DFT results

| compound | system | theory | remark | stable charge with the Fermi level at the VBM of β-Ga2O3 [e] | stable charge with the Fermi level at the CBM of β-Ga2O3 [e] |
|---|---|---|---|---|---|
| an O vacancy near the interface of amorphous SiO2 on β-Ga2O3(-201) | 0.9 Å into the β-Ga2O3 from interface 2, at a site bonded to 3 Ga | TASK | one site in one model; shallow levels aren't counted | 2 | 0.00 |